Computed values

NiAs-type MgTe (P6_3/mmc), (10-10)-oriented surface, 7.2 Å thick film by HSE06 => electron affinity χ 3.89 eV
ScSbS3, two-dimensional crystal by PBEsol (remark: doubtful) => electron affinity χ 5.24 eV
ZrO2 (P42/nmc), (101) surface, 11.8 Å film by r2SCAN => electron affinity χ 2.87 eV; vs measured: ZrO2 (phase not stated): electron affinity 2.4 eV
orthorhombic TaNaO3 (Pnma), (001)-oriented surface, 10.9 Å thick film by PBEsol => electron affinity χ 3.43 eV
HfSSe (C2/m), two-dimensional crystal, number of layers: 1 by PBE+D3(BJ) (remark: doubtful: the k-points may have missed a band edge, or a crossing of bands) => electron affinity χ 5.03 eV
MgGaInO4 (R3m), (11-20)-oriented surface, 8.4 Å thick film by PBE0 => electron affinity χ 3.23 eV
AlGaP2 (Pmc2_1), (010)-oriented surface, 20.0 Å thick film by PBEsol => electron affinity χ 3.90 eV
CdSe, (110)-cut slab, about 8 Å thick, with sulfur in place of the outermost selenium by LDA => electron affinity χ 5.21 eV
Sn2GeZnO4 (Pm), two-dimensional crystal, 2L by MS2 (remark: doubtful) => electron affinity χ 2.84 eV
zinc-blende HgSe, (110)-oriented surface, 8.7 Å thick film by SCAN => electron affinity χ 4.79 eV
β-Y2Si2O7 (C2/m), (110) surface, 16.3 Å film by HSE06@PBE => electron affinity χ 1.75 eV
wurtzite InN (P63mc), (10-10) surface, 12.3 Å film by PBEsol => electron affinity χ 4.98 eV; vs measured: InN (P63mc): electron affinity 5.8 eV (approximate)